DFT results

crystal; symmetry; case; functional; cleavage energy [J/m²]
rhombohedral Bi2Se3; -; isolated sheet, 1-layer slab; PBEsol+D3(BJ); 0.76
monoclinic HfZrSSe3; #6; isolated sheet, 2L; SevenNet-l3i5+D3(BJ) (machine-learned potential); 0.43
orthorhombic PbSe; #63; isolated sheet, 1-layer slab; rev-vdW-DF2; 0.44
hexagonal NbS2; #186; isolated sheet, 3L; PBE+D3(BJ); 0.59
trigonal In2TeSe; #156; isolated sheet, 2L; r2SCAN+D3(BJ); 0.25
α-V2O5; Pmmn; sheet, 1 layer; PBE+D3(BJ); 0.40
Sb4S3Te3; Cm; sheet, 2 layers; PBE+D3(BJ); 0.40
rhombohedral C; #166; isolated sheet, 5L; LDA; 0.10
trigonal HfSn3Se8; #164; isolated sheet, 2L; SevenNet-l3i5+D3(BJ) (machine-learned potential); 0.35
monoclinic BiSbTe3; #10; isolated sheet, 1-layer slab; PBE+D3(BJ); 0.45
WS2; P63/mmc; sheet, 3 layers; PBE+D3(BJ); 0.58
Sb2Te3; R-3m; sheet, 3 layers; MACE-MPA-0+D3(BJ) (machine-learned potential); 0.51
SnSSe; P3m1; sheet, 2 layers; LDA; 0.18
trigonal Hf2TeSe3; #164; isolated sheet, 2L; PBE+D3(BJ); 0.45
InGaSe2; R3m; sheet, 2 layers; PET-MAD-S 1.6+D3(BJ) (machine-learned potential); 0.31
rhombohedral Ga2TeSe; #160; isolated sheet, 4L; PET-MAD-S 1.6+D3(BJ) (machine-learned potential); 0.29